First-principles data

Q: What does DFT-PBEsol give for ZrIrLiAl (F-43m)?
A: The volume is 15.4 Å³ per atom.

Task: estimate the DFT-PBEsol result for Hg5S3Te2 (R3m).
Answer: volume 28.8 Å³ per atom

Task: estimate the sX-LDA result for In2Ga2AsP2Sb (P2).
Answer: volume 25.0 Å³ per atom

Q: What does TM give for Ca2LaAlO (P4/mmm)?
A: The volume is 23.4 Å³ per atom.

Q: What does r2SCAN+SOC give for Ag1 Au1 Cl6 (P312)?
A: The volume is 23.7 Å³ per atom.

Q: What does DFT (LDA) give for HfSn2O6 (P-31m) (+2.4% uniaxial strain along [0001])?
A: The volume is 12.0 Å³ per atom.

Q: What does PET-MAD-S 1.6 (machine-learned potential) give for Nb5 S12 Ta1 Zr2 (P1)?
A: The volume is 21.3 Å³ per atom.

Q: What does DFT-PBEsol give for Ag1 Mg1 Na1 S4 Sn1 (I-4) (uniaxial strain ε = +0.8% along [001])?
A: The volume is 24.5 Å³ per atom.